DFT results

Q: What does DFT (r2SCAN) give for Sc5CrRu6 (space group Immm)?
A: The mean Bader charge (Sc) is 1.48 e, the mean Bader charge (Cr) is 0.72 e and the mean Bader charge (Ru) is -1.35 e.

Q: What does r2SCAN+U give for Ba2Fe2As4O11 (space group I4/mcm)?
A: The elastic constant (C11) is 156 GPa, the elastic constant (C12) is 79.4 GPa, the elastic constant (C13) is 25.3 GPa, the elastic constant (C33) is 77.0 GPa, the elastic constant (C44) is 21.8 GPa and the elastic constant (C66) is 60.3 GPa.

Task: estimate the r2SCAN+rVV10 result for C14H14CuIN2O2 (space group Pc).
Answer: volume 10.5 Å³/atom

Task: estimate the r2SCAN+U+rVV10 result for TlPbTiBr6 (space group P1).
Answer: electrons per atom (filled shells, Tl 6s) 2.0, band centre from the valence band top (filled shells, Tl 6s) -4.01 eV, electrons per atom (filled shells, Tl 6p) 0.8, electrons per atom (filled shells, Pb 6s) 2.0, band centre from the valence band top (filled shells, Pb 6s) -7.39 eV and electrons per atom (filled shells, Pb 6p) 1.4

Task: estimate the r2SCAN+U+rVV10 result for Rb2MoBr2F4 (space group I4/mmm).
Answer: net moment 0.22 μB/atom

Q: What does r2SCAN+U give for YbFePoO6 (space group P-31c)?
A: The energy of formation is -1.80 eV/atom.

Q: What does r2SCAN+rVV10 give for C26H18Cl2N2Pd (space group P-1)?
A: The electron mass (at 8° from a) is 1.6 m_e, the electron mass (at 24° from b) is 2.8 m_e and the electron mass (at 13° from the normal to the ab plane) is 8.3 m_e.

Q: What does DFT (r2SCAN) give for Mg2(AsO4)F (space group Cc)?
A: The elastic constant (C46) is 3.8 GPa.

Task: estimate the hybrid DFT (HSE06) result for Rb2RuCl5F (space group I4mm).
Answer: calculated band gap 2.05 eV

Q: What does DFT (r2SCAN) give for Bi4V2O11 (space group P-1)?
A: The hole mass (at 15° from the normal to the ab plane) is 1.2 m_e, the hole mass (at 17° from [110]) is 3.3 m_e and the hole mass (at 22° from [1−10]) is 9.5 m_e.

Q: What does DFT (r2SCAN) give for MgZnW2N4 (space group P-3m1)?
A: The mean electron mass is 0.59 m_e.

Task: estimate the DFT (r2SCAN) result for Ag4Ga2Al (space group P-1).
Answer: interband ε2 (3 eV) 9.0 and interband ε2 (5 eV) 3.7

Q: What does r2SCAN+U give for Li3MnV(PO4)2F2 (space group P-1)?
A: The energy of formation is -2.67 eV/atom.

Task: estimate the DFT (r2SCAN) result for La6CoPd2 (space group P21/c).
Answer: volume 30.5 Å³/atom

Task: estimate the DFT (r2SCAN) result for HoCu2Ge2 (space group I4/mmm).
Answer: electrons per atom (filled shells, Ho 5d) 2.2, band centre from the Fermi level (filled shells, Ho 5d) -3.02 eV, electrons per atom (filled shells, Cu 3d) 9.7, band centre from the Fermi level (filled shells, Cu 3d) -3.69 eV, electrons per atom (filled shells, Ge 4s) 1.4 and band centre from the Fermi level (filled shells, Ge 4s) -9.52 eV

Task: estimate the DFT (r2SCAN) result for Mg2Ni3Ir (space group R-3m).
Answer: colour CIELAB (L*) 84, colour CIELAB (a*) 0.00, colour CIELAB (b*) 3 and colour CIELAB (C*) 3

Q: What does DFT (r2SCAN) give for PdAuGe2 (space group P21/m)?
A: The colour CIELAB (L*) is 85, the colour CIELAB (a*) is 0.00, the colour CIELAB (b*) is 3 and the colour CIELAB (C*) is 3.

Task: estimate the r2SCAN with spin–orbit coupling result for C17H18N2OS (space group P-1).
Answer: r2SCAN gap with the coupling 2.97 eV

Q: What does DFT (r2SCAN) give for Sr2Ir(OH)8 (space group P21/c)?
A: The bulk over shear modulus is 1.96, the longitudinal sound speed is 4.67 km/s, the transverse sound speed is 2.58 km/s, the mean sound speed is 2.87 km/s, the Debye temperature is 403 K and the minimum lattice thermal conductivity is 1.2 W/(m K).

Task: estimate the DFT (r2SCAN) result for LiTiVO5 (space group C2/c).
Answer: electrons per atom (filled shells, Ti 3d) 1.9, band centre from the valence band top (filled shells, Ti 3d) -3.04 eV, electrons per atom (filled shells, V 3d) 2.9, band centre from the valence band top (filled shells, V 3d) -3.47 eV, electrons per atom (filled shells, O 2p) 4.8 and band centre from the valence band top (filled shells, O 2p) -2.25 eV

Task: estimate the DFT (r2SCAN) result for AgAu6Ga (space group P4/mmm).
Answer: energy of formation -0.04 eV/atom

Q: What does DFT (r2SCAN) give for Mg2RhIr5B2 (space group P4/mbm)?
A: The states at the Fermi level is 0.53 per eV per atom.

Q: What does r2SCAN+rVV10 give for CdInSbTe (space group R3m)?
A: The band centre from the valence band top (filled shells, Sb 5s) is -9.05 eV, the electrons per atom (filled shells, Sb 5p) is 3.7, the band centre from the valence band top (filled shells, Sb 5p) is -2.12 eV, the electrons per atom (filled shells, Te 5s) is 1.8, the band centre from the valence band top (filled shells, Te 5s) is -11.23 eV and the electrons per atom (filled shells, Te 5p) is 4.9.

Task: estimate the DFT (r2SCAN) result for Sc3Pd4Zn (space group R-3m).
Answer: calculated band gap 0.00 eV